Si(111), with one F on each top Si atom, etch step ClF3(g) → ClF (near the surface, with no covalent bond to it) + 2 F (together on the site's own Si), with the surface's Si-Si (the named bond) parted (the first reaction of ClF3 near the Si-Si back bond of (*Si)3SiF), 1.15 nm² cell | r2SCAN+rVV10 | ZPVE correction to the adsorption energy before reaction 0.02 eV | ΔE_ZPE for the reaction, from isolated reactants to product -0.02 eV